DFT results

Formula  System  Method  Remark  ¹⁷O NMR quadrupolar coupling parameter C_Q [MHz]
low-density amorphous structure of InGaZnO₄ at 5.53 grams per cubic centimetre  O atom (bonded to 1 In, 1 Ga and 1 Zn; 3.42 Å from the defect) at an O vacancy (charge +2; the missing O was bonded to 2 In and 1 Ga; nearest metals In at 2.2 Å, Ga at 2.3 Å, In at 2.4 Å, In at 3.3 Å and Ga at 3.6 Å)  HSE06 on r2SCAN geometries  such values missed their lab check; a learned potential made the glass  5.76